Calculated properties

Compound, Symmetry, Theory, Result
HoCo4B, P6/mmm, DFT (r2SCAN), B site magnetic moment without 4f moments -0.08 μ_B
C12H18Dy2N2NiO20, P-1, r2SCAN+U+rVV10, Ni site magnetic moment without 4f moments 1.69 μ_B